Computed values

Formula  Method  Remark  ΔE_seg (reference: same defect in bulk NiSi2, negative = segregation favored) [eV]
diffusion of the pair of substitutional Mn and a vacancy on Si sites along the Σ11 (113)[1-10] symmetric tilt grain boundary in fluorite NiSi2  r²SCAN  not checked against measurements  -0.74